Simulation summary

trigonal Ga6NP4As (space group No. 156), at 5 gigapascals
functional: r²SCAN
volumetric strain: -4.850 %

tetragonal AlZn3La (space group No. 107), at 2 gigapascals
functional: r²SCAN
volumetric strain: -2.512 %

tetragonal CoRu4Zr5 (space group No. 123), at 3 gigapascals
functional: r²SCAN
volumetric strain: -1.559 %

trigonal RhFeBaO6 (space group No. 149), at 1.5 gigapascals
functional: GGA-PBEsol
remark: doubtful
volumetric strain: -1.587 %

tetragonal Mo4Ti3 (space group No. 139), at 2.5 gigapascals
functional: r²SCAN
volumetric strain: -1.347 %

rhombohedral SnNiCu2 (space group No. 160), at 7.5 gigapascals
functional: r²SCAN
volumetric strain: -4.504 %

tetragonal GaIn3As4 (space group No. 139), at 1.5 gigapascals
functional: r²SCAN
volumetric strain: -1.918 %

trigonal Sc2C (space group No. 164), at 4 gigapascals
functional: r²SCAN
volumetric strain: -4.540 %

rhombohedral Ti5Si (space group No. 155), at 7.5 gigapascals
functional: r²SCAN
volumetric strain: -5.179 %

Nb2Fe3Co (space group P63/mmc), at 8 GPa
functional: GGA-PBEsol
volumetric strain: -3.017 %

rhombohedral Sn5SSe3Te (space group No. 160), at 2 gigapascals
functional: GGA-PBEsol
volumetric strain: -3.356 %

BaAg2As2 (space group I4/mmm), at 2 GPa
functional: r²SCAN
volumetric strain: -2.913 %

tetragonal Tl2Cu2CaBa2O8 (space group No. 139), at 4 gigapascals
functional: r²SCAN
volumetric strain: -3.814 %

SnGe12Si (space group R3m), at 2 GPa
functional: r²SCAN
volumetric strain: -2.524 %

RuB (space group P-6m2), at 3 GPa
functional: r²SCAN
volumetric strain: -0.908 %

tetragonal Co2NiGe2 (space group No. 127), at 10 gigapascals
functional: r²SCAN
volumetric strain: -4.476 %